Simulation summary

PBEsol predicts that Sc6IrCo5 in Cmmm (+1.5% uniaxial strain along [001]) has a net moment of 0.05 μB per atom.
r2SCAN gives BaAuNiF6 in C2 (remark: doubtful: the cells may be in different spin or electronic states, so their differences needn't come from the stated change) a net moment of 0.11 μB per atom.
PBEsol predicts that As4B2GaIn in Cm has a shear modulus (Hill average) of 56.80 GPa, a Young's modulus (Hill average) of 140.7 GPa, a median energy of the optical transitions of 3.474 eV, a Poisson's ratio (Hill average) of 0.238, a Vickers hardness (empirical estimate) of 8.577 GPa and a longitudinal speed of sound in a polycrystal of 5.435 km/s.
PBEsol gives GeIn2O6Zn in R3 an energy of formation of -1.65 eV per atom.